DFT results

According to PET-MAD-S 1.6 (machine-learned potential), monoclinic InScS2 (indium scandium sulfide) (space group P2, monoclinic) has a formation energy of -1.26 eV/atom.

At the r2SCAN+rVV10 level, tetragonal Ag-Ni compound Ag2Ni5 (space group I4/mmm, tetragonal) shows a formation energy of 0.15 eV/atom.